{"formula": "Ru2Ni5Ge2Si2", "sg": "P3m1", "case": "neutral point defect Va_Ni (next to 3 Ge, 5 Ni, 3 Ru and 3 Si), cell size N_atoms = 33", "xc": "AM05", "near-Fermi-level density of states (DOS, window half-width ≈ 0.4 eV) [states/eV per atom]": 0.624}